Calculated properties

Task: estimate the r²SCAN + spin-orbit coupling result for Fr2SbCl5 (I4mm).
Answer: valence spin splitting 0.00 meV and conduction spin splitting 0.00 meV